cubic ZnSe (110)/orthorhombic LaRhO3 (100) heterostructure, fit 2 / r2SCAN+rVV10 with HSE06 band edges / VBM of the film relative to the substrate: -0.318 eV / CBM of the film relative to the substrate: -0.123 eV
Hf2SnO6 [P42/mnm] / r2SCAN meta-GGA / electronic contribution to the dielectric constant from r2SCAN: 4.24